First-principles data

When KBiSn2O6 (Amm2) is calculated with SevenNet-l3i5 (machine-learned potential) (remark: without LO-TO splitting), the top optical phonon is 709 cm⁻¹.